Computed values

1. B at the Σ7 (321)[-111] symmetric tilt grain boundary in fcc Ir, 1.21 solute atoms per nm²: r2SCAN (remark: this method missed its lab check) impurity segregation energy at its preferred segregation site, relative to its preferred site in bulk iridium (negative if bound) -1.63 eV